First-principles data

According to r2SCAN+rVV10, Rb2Sr2NpS6 (C2/m) has a magnetic moment of 0.00 μ_B/atom.

At the r2SCAN+U level, Pu$_{4}$LiF$_{10}$ (#2) shows a magnetic moment of 1.53 μ_B/atom.

According to r2SCAN+U+rVV10, KPbCo2Br8 (R-3) has a magnetic moment of 0.00 μ_B/atom.

At the r2SCAN+U level, Cs$_{3}$Mo$_{6}$O$_{38}$P$_{10}$ (#2) shows a magnetic moment of 0.23 μ_B/atom.

According to r2SCAN+rVV10, Mn(O2)F4 (P-1) has a magnetic moment of 0.71 μ_B/atom.

At the r2SCAN level, CrTi$_{2}$B$_{2}$ (#127) shows a magnetic moment of 0.00 μ_B/atom.

At the r2SCAN+U+rVV10 level, Co$_{2}$MgCl$_{6}$ (#12) shows a magnetic moment of 0.00 μ_B/atom.

At the r2SCAN+rVV10 level, Ba4CrAs4 (P42/nmc) shows a magnetic moment of 0.00 μ_B/atom.